Computed values

Calculations on MnGaGe [P4/nmm] (-3.6% biaxial strain in the (100) plane, other dimensions held) with r²SCAN yield a computed band gap of 0.00 eV.

With GGA-PBEsol, we obtain for InGaAs2 [Cm] (remark: without LO-TO splitting) a maximum zone-center phonon frequency (no LO-TO splitting) of 247 cm⁻¹.

Calculations on Ti4N [No. 221] (on the lattice of Zr4N) with LDA yield an electronic density of states near the Fermi level (within about 0.2 eV) of 1.344 states/eV per atom and a maximum atom-resolved spin moment of 0.000 Bohr magnetons.

Calculations on TaMo2 [No. 63] with r²SCAN yield a frequency of the lowest Γ-point optical mode (negative values denote imaginary frequencies) of 118.2 cm⁻¹.

With GGA-PBEsol, we obtain for InGa2AlP4 [R3m] a frequency of the lowest Γ-point optical mode (negative values denote imaginary frequencies) of 50.80 cm⁻¹.

With r2SCAN+rVV10, we obtain for Ba3Pb3Sr2Ta4O18 [P-6] an effective mass of electrons of 1.08 m_e.

Calculations on Cd5MgS4TeSe [No. 6] with r²SCAN yield an effective mass of electrons of 0.15 m_e.

With r²SCAN, we obtain for rhombohedral LaGaO3 (+2.4% uniaxial strain along [1-100]) a frequency of the lowest Γ-point optical mode (negative values denote imaginary frequencies) of 31.23 cm⁻¹, an average electronic part of the relative permittivity of 4.662 and an isotropically averaged refractive index n(λ → ∞) of 2.159.